Computed values

| compound | system | method | remark | energy relative to the polar Pca21 film [meV per formula unit] |
|---|---|---|---|---|
| antipolar orthorhombic (Pbca) ZrO2 with Sr on 3.12% of the cation sites and compensating vacancies on 1.56% of the O sites | clamped to the polar phase's (001) plane at -2% biaxial strain, in its own lowest orientation, one quasi-random Zr31SrO63 cell | DFT-PBEsol | not checked against measurements | -39.3 |
| Pbca-HfO2 (antipolar orthorhombic polymorph) | epitaxial constraint: polar phase (011), biaxial strain -3%, orientation chosen by lowest energy for this phase | DFT-r2SCAN | not checked against measurements | -21.9 |
| vacancy-compensated Mg-doped Pca2₁ Hf0.5Zr0.5O2, Mg on 3.12% of cation sites and vacancies on 1.56% of O sites | in-plane lattice fixed to the polar phase's (001) plane at 0% biaxial strain, most stable orientation of this phase, one Zr16Hf15MgO63 special quasirandom structure | DFT-r2SCAN | not checked against measurements | 0.0 |